First-principles data

Y2ZnSe (space group R-3m, rhombohedral) / r2SCAN meta-GGA / DOS at EF 0.51 per eV per atom
Sr3Mg4In4 (space group Immm, orthorhombic) / r2SCAN meta-GGA / DOS at EF 0.57 per eV per atom